r²SCAN+rVV10 run on free-standing (101) slab of polar orthorhombic (Pca21) Hf₀.₅Zr₀.₅O₂ with 8 cation layers, polar axis c, Hf and Zr in alternate planes, with 1 × (O²⁻ added on the positive face and O²⁻ taken off on the negative face) per 37 Å² cell (remark: not checked against measurements; it may have no barrier to the lower form; only metastable) finished: average Bader charge on the cations of cation plane 7, counting from the surface with positive polarization charge = 2.65 e, average Bader charge on the cations of cation plane 8, counting from the surface with positive polarization charge = 2.58 e
r²SCAN+rVV10 run on nonpolar o-phase (Pbcn) ZrO₂ (101) film with 7 layers of metal ions and vacuum on both sides, indexed on a 5.0 × 5.6 × 5.2 Å cell, bare (remark: not checked against measurements; the Pbcn crystal isn't quite a minimum) finished: mean cation q_Bader (cation layer 7 from the higher-E_vac face) = 2.60 e